First-principles data

Calculations on the reaction Ge2H6(g) → GeH3* + GeH3* (dissociative adsorption; the two halves go to facing atoms of two dimer rows) at whichever two nearby dimer atoms give the lowest path (bare Si and bare Si) on clean Si(001)-2×1, strained by +3.0% in its plane (2.51 nm² cell) with r2SCAN+rVV10 (remark: not checked against measurements) yield an E_ads of the unreacted molecule (negative = bound) of -0.71 eV and a reaction energy at the most stable site found, from separated reactants to product of -2.67 eV.
With r2SCAN with spin–orbit coupling, we obtain for Ta2N (space group P-3m1) (remark: not checked against measurements) a (ρ₀λ)_a, constant mean free path of 12.5 ×10⁻¹⁶ Ω m², a (ρ₀λ)_c, constant mean free path of 7.92 ×10⁻¹⁶ Ω m² and a ρλ averaged over directions at constant λ of 10.5 ×10⁻¹⁶ Ω m².
Calculations on the isolated neutral Al–Se diatomic system (vs. E_cm, classical scattering on the repulsive part of V(r), lowest state found) with scalar-relativistic CCSD(T) (remark: not checked against measurements) yield a momentum-transfer cross section at 100 eV of 3.32 Å² and a momentum-transfer cross section at 300 eV of 1.89 Å².
With transition-state theory on r2SCAN+rVV10, we obtain for the reaction Hf(NMe2)4 → C8H23HfN4* + H* (by C-H scission; Hf(NMe2)4 = tetrakis(dimethylamido)hafnium) at a full inhibitor layer of 1,2,4-triazole (bound by triazole → C2H3N3*; 3.8 per nm²), less one molecule per cell, on bare Ru(0001) surface (1.57 nm² surface unit cell, gas-phase pressure of 10 Pa) (remark: not checked against measurements; an unconfirmed saddle; with estimated vibrations) a log10 of the pre-exponential factor for the reaction from the adsorbed state in s⁻¹ at 250 °C of 8.6 and a log10 of the surface reaction rate constant relative to the adsorbed state, k in s⁻¹, T = 250 °C of 6.4.
With PBEsol ΔSCF on r2SCAN+rVV10 geometries, we obtain for an N atom (in a molecule with no bond to the surface; bonded to 3 C; accepting an H bond from O) of intact adsorbed NMe3 on α-cristobalite SiO₂ (101) with silanol number α_OH = 4.9 nm⁻² (single silanols) (at a coverage of 0.61/nm²) (remark: not checked against measurements) a core-level N 1s binding-energy shift (relative to N bonded to 3 C in gaseous NMe3) of 0.84 eV.
With optB88-vdW//rev-vdW-DF2, we obtain for the CCHCH₂CCCHCHC/Ir(111) adsorption system (remark: the same calculation in rev-vdW-DF2 missed its lab check) a ΔE_f [CH₄(g)/H₂(g) reference] of 7.45 eV.
Calculations on the gas-phase ion-pair formation e⁻ + Mo(CO)3(PMe3) → Mo(CO)2(PMe3)⁻ + CO⁺ + e⁻ with ωB97M-V//ωB97X-D3(BJ) (remark: not checked against measurements) yield a minimum energy thermochemically required for the reaction at 0 K of 15.31 eV.
With r²SCAN, we obtain for the (100) surface of MoSi₂ (space group I4/mmm) (structure type C11b, slab: 16.0 Å, cut: stepped, surface cell: 3.20 × 15.63 Å, site: Si, depth below topmost atom: 1.53 Å) a net Bader charge of -0.06 e and a closest Si–Si separation of 2.536 Å.
Calculations on an isolated pair of neutral Cr and Co atoms (lowest electronic state found) with scalar-relativistic r2SCAN yield a HOMO level at 0.2 Å separation of -5.07 eV, a HOMO level at 0.25 Å separation of -4.54 eV, a HOMO level at 0.3 Å separation of -3.94 eV, a HOMO level at 0.35 Å separation of -4.48 eV, a HOMO level at 0.4 Å separation of -5.05 eV and a HOMO level at 0.45 Å separation of -4.82 eV.
Calculations on TiCl₄/TiO₂-terminated tetragonal SrTiO₃(001) (clean) (molecularly adsorbed at 0.83 per nm²) with r2SCAN+rVV10 (remark: not checked against measurements; partly dissociated, with a bond stretched by over 18%; the real surface's reconstruction is left out; at best metastable, as a reacted form is lower in r2SCAN+rVV10; a bond of the surface opens) yield an adsorption energy (negative if bound) of -3.19 eV.
With B2GP-PLYP-D3(BJ)//ωB97X-D3(BJ), we obtain for gaseous WCp(CO)(NO) (name: carbonyl(cyclopentadienyl)(nitrosyl)tungsten) (remark: a ground state's spin is unsure) an electronic energy of the triplet state with respect to the singlet state of 0.72 eV.
With ωB97X-D3(BJ), we obtain for gaseous AlH(CF3)⁺ (singlet, rearranged, cation of: hydrido(trifluoromethyl)aluminium) a zero-point energy correction of 0.546 eV, a lowest harmonic vibrational frequency of 31 cm^-1 and a highest harmonic frequency ω_max of 2122 cm^-1.
With CCSD(T)//ωB97X-D3(BJ), we obtain for the gas-phase dissociative ionization e⁻ + Te(iPr) → Te + iPr⁺ + 2 e⁻ (remark: not checked against measurements; a structure keeps a stray imaginary mode) a minimum energy thermochemically required for the reaction at 0 K of 9.46 eV.
With rev-vdW-DF2, we obtain for the reaction RhO(chd)* → Rh(chd)* + O* on Rh(211) (chd: 1,3-cyclohexadiene) a breaking Rh-O bond distance at the TS of 2.36 Å, a transition-state imaginary-mode wavenumber with immobile slab atoms, sign dropped of 124 cm^-1, a Bader charge on the adsorbate in the transition state (net) of -0.64 e and an E_ZPE(TS) − E_ZPE(IS) of -0.04 eV.
Calculations on Zn-doped polar orthorhombic Hf₀.₅Zr₀.₅O₂ (Pca2₁) with Zn on 3.12% of cation sites and charge-compensating vacancies on 1.56% of O sites (no applied stress, one SQS realization with cell contents Zr₁₆Hf₁₅ZnO₆₃) with r2SCAN+rVV10 (remark: not checked against measurements) yield an average ion-clamped dielectric constant ε_∞ of 4.86.
Calculations on the gas-phase oxygen transfer MoCp2 + N2O → MoOCp2 + N2 with r2SCAN-D4//ωB97X-D3(BJ) (remark: the same calculation in ωB97M-V missed its lab check on transition metals' reaction enthalpies) yield an enthalpy of reaction at 298 K of -328.4 kJ/mol.